Computed values

* Ru(0001), with a quarter layer of O in hcp hollows (2×2), P atom (bonded to 3 Cl, and to Ru of the surface) of intact adsorbed PCl3, coverage 0.99 per nm²: r2SCAN on r2SCAN+rVV10 geometries (remark: at best metastable, as a reacted form is lower) ground-state q$_{Bader}$(P) 1.56 e, Q$_{Bader}$ of P (final state, incl. core-hole charge) 0.64 e, screening electrons gained by the adsorbate with the core hole (Bader count, which overstates charge transfer) 1.00